Simulation summary

Crystal	Space group	Case	Method	Result
tetragonal IrCu$_{2}$Zn	I4/mmm, No. 139	on the lattice of IrRh2Zn	DFT-PBEsol	resistivity at 300 K 15 μΩ cm
half-Heusler YPdSb	-	-	DFT-PBEsol	volume 23 Å³/atom